DFT results

Si(OEt)4 adsorbed on hydroxylated monoclinic HfO2(-111), with 2.3 terminal OH, 2.3 bridging OH and 2.3 H2O per nm², molecularly adsorbed at 0.76 per nm²
functional: r²SCAN+rVV10
shortest interfacial O-Hf bond, adsorbate O to substrate Hf: 2.56 Å
minimum H-bond length, surface O-H···O (H···acceptor distance): 1.63 Å
largest change in C–O bond distance upon adsorption: 0.057 Å
largest change in Si–O bond distance upon adsorption: 0.036 Å
largest change in C–H bond distance upon adsorption: -0.010 Å

CO2 on the Hf/N-terminated (100) surface of HfN
functional: rev-vdW-DF2
remark: the program warned about an electronic state
nearest-neighbour O_ads–Hf_surf distance: 2.27 Å
nearest-neighbour C_ads–Hf_surf distance: 2.29 Å
oxygen–carbon bond length in the adsorbate: 1.27 Å